1. ordered Ta₀.₅Nb₀.₅MoP₂ in Imm2, No. 44, under biaxial strain of -1.6% in the (100) plane: PBE distance from Mo to its farthest first-shell neighbor 2.461 angstrom, perpendicular strain ε_⊥ along the (100) normal 1.548 %
2. PtIrMoW in Pmm2, No. 25, uniaxial strain ∥ [001]: +1%: r2SCAN distance from Mo to its farthest first-shell neighbor 2.826 angstrom, average lateral strain -0.231 %